First-principles data

formula, system, theory, remark, bond length Br-Si [Å], height above the adsorbate-free surface's top heavy atom [Å]
clean CoSi2(111) surface with Si–Co–Si trilayer termination, "Br atom (in Br2Si; bonded to Si; one of 2 alike) of reacted SiBr4 (split into Br2Si (on Co and Si) and 2 × Br (on Co and Si)), at a coverage of 0.91/nm²", r2SCAN+rVV10, other products may be lower, 2.27, 2.7